{"compound": "RbBeBr3", "space_group": "C2/m", "method": "the study of doping limits (r2SCAN+rVV10, against HSE06's band edges)", "depth of the n-type pinning level below the bottom of the conduction band [eV]": 2.22}
{"compound": "CdSb4Te7", "space_group": "P-3m1, trigonal", "method": "the study of doping limits (r2SCAN+rVV10, against HSE06's band edges)", "depth of the n-type pinning level below the bottom of the conduction band [eV]": 0.38, "p-type doping limit above the VBM [eV]": 0.10}
{"compound": "CdSiAsP", "space_group": "I2_12_12_1, orthorhombic", "method": "the study of doping limits (r2SCAN, against HSE06's band edges)", "depth of the n-type pinning level below the bottom of the conduction band [eV]": 0.11, "p-type doping limit above the VBM [eV]": -0.14}
{"compound": "LaGaSe2", "space_group": "Pm, monoclinic", "method": "the study of doping limits (r2SCAN, against HSE06's band edges)", "depth of the n-type pinning level below the bottom of the conduction band [eV]": 0.11}
{"compound": "Cu2MgGeTe4", "space_group": "I-42m, tetragonal", "method": "the study of doping limits (r2SCAN+rVV10, against HSE06's band edges)", "depth of the n-type pinning level below the bottom of the conduction band [eV]": 0.48, "p-type doping limit above the VBM [eV]": -0.07, "lower of the n-type and p-type doping limits [eV]": -0.07}
{"compound": "AgCuCdSnSe4", "space_group": "I-4", "method": "the study of doping limits (r2SCAN, against HSE06's band edges)", "depth of the n-type pinning level below the bottom of the conduction band [eV]": -0.15, "p-type doping limit above the VBM [eV]": 0.35}
{"compound": "HfSe2S", "space_group": "P21/m", "method": "the study of doping limits (r2SCAN+rVV10, against HSE06's band edges)", "depth of the n-type pinning level below the bottom of the conduction band [eV]": -0.92, "p-type doping limit above the VBM [eV]": -0.47}
{"compound": "Al2Ge2O7", "space_group": "C2/c, monoclinic", "method": "the study of doping limits (r2SCAN, against HSE06's band edges)", "depth of the n-type pinning level below the bottom of the conduction band [eV]": 1.28, "p-type doping limit above the VBM [eV]": 1.84}
{"compound": "K2SrCdSb2", "space_group": "Pmc21", "method": "the study of doping limits (r2SCAN, against HSE06's band edges)", "depth of the n-type pinning level below the bottom of the conduction band [eV]": -0.31, "p-type doping limit above the VBM [eV]": -0.04, "lower of the n-type and p-type doping limits [eV]": -0.31}
{"compound": "zinc-blende InN", "method": "the study of doping limits (r2SCAN, against HSE06's band edges)", "depth of the n-type pinning level below the bottom of the conduction band [eV]": -2.44, "p-type doping limit above the VBM [eV]": 0.10}
{"compound": "Cu2ZrSe2S", "space_group": "C2/m, monoclinic", "method": "the study of doping limits (r2SCAN, against HSE06's band edges)", "depth of the n-type pinning level below the bottom of the conduction band [eV]": 0.47, "p-type doping limit above the VBM [eV]": 0.00}
{"compound": "La3Ag3Sb4", "space_group": "I-43d, cubic", "method": "the study of doping limits (r2SCAN, against HSE06's band edges)", "depth of the n-type pinning level below the bottom of the conduction band [eV]": 0.27, "p-type doping limit above the VBM [eV]": -0.33}